First-principles data

r2SCAN predicts that cubic PdBe (110) (P2_13, no. 198) has a γ_surf of 1.76 J/m².